First-principles data

According to r2SCAN+U, RbSrBiF6 (Cm) has a bulk modulus K of 54 GPa. At the r²SCAN level, V4O9 (No. 12) shows a bulk modulus K of 166 GPa. At the r²SCAN level, La4CuAu2As8 (P1) shows a bulk modulus K of 72 GPa. At the r²SCAN level, SrCu2Ge2 (No. 139) shows a bulk modulus K of 80 GPa. According to r²SCAN, MnAl2B (No. 47) has a bulk modulus K of 94 GPa. At the r²SCAN level, ScAlSe3 (No. 62) shows a bulk modulus K of 33 GPa. At the r²SCAN level, La3SnN (No. 221) shows a bulk modulus K of 75 GPa. At the r2SCAN+rVV10 level, Rb5Li4CuMg2Zn3TeS9 (No. 1) shows a bulk modulus K of 33 GPa.